r2SCAN+D3(BJ) predicts that Zr3Se4Te2 (C2/m) has a mean atomic volume of 27.6 Å³/atom.
GGA-PBEsol predicts that Ba2HfBiO6 (P-1) ((010)-plane biaxial strain: -0.8%) has an electronic DOS in a window of about ±0.2 eV centered on the Fermi energy of 0.247 states/eV per atom, an elastic strain energy of 1.375 meV/atom and a mean in-plane stress σ∥ (positive = tensile) of -1.707 GPa.
r²SCAN gives In6AlSb7 (R3m) (uniaxial [0001] strain of -1%) a lattice constant a of 4.611 Å, a unit-cell parameter c of 78.01 Å, a crystal density of 5.440 g cm⁻³, a mean nearest-neighbour distance of 2.795 Å, a shortest center-to-vertex distance in the In coordination polyhedron of 2.819 Å and a maximum first-shell In–neighbour separation r_max of 2.835 Å.
GGA-PBEsol gives K2AuCuSe2 (C2/m) a mean atomic volume of 30.8 Å³/atom.
BEEF-vdW gives SrWF6 (Fm-3m) (started as I4/m) a relative total energy (P312 phase taken as zero) of -4.79 meV/atom.
r²SCAN gives AuSi4P2 (C2/m) a mean atomic volume of 17.9 Å³/atom.
LDA predicts that C7H8N4S (P21) (under an applied pressure of 2 GPa) has a calculated band gap of 2.31 eV.
PBEsol+SOC predicts that Ba2GdSbO6 (P4/mmm) (P4/mmm site ordering, fraction of unlike pairs = 67%) has a net spin moment of 0.70 Bohr magnetons per atom.
AM05 predicts that Ba2LaTaO6 (R-3) (+1.5% uniaxial strain along [1-100], other dimensions held) (remark: doubtful) has an electron effective mass of 0.78 m₀.
r²SCAN predicts that Mg2Y3 (P4/mmm) (under an applied pressure of 6 GPa) has a volume strain εV of -11.27 %.
rMS-RPBEl gives ordered In0.5Al1.5AsBi (P3m1) a calculated band gap of 0.00 eV.
PET-OMAD-S+D3(BJ) (machine-learned potential) gives SnHg3S4 (P-43m) (+2% biaxial strain in the (001) plane) an elastic strain energy of 0.168 meV/atom and a mean in-plane stress σ∥ (positive = tensile) of 0.129 GPa.